| formula | space group | theory | average volume per atom [Å³ per atom] |
|---|---|---|---|
| BaSrCa2Li | P4/mmm | rMS-RPBEl | 51 |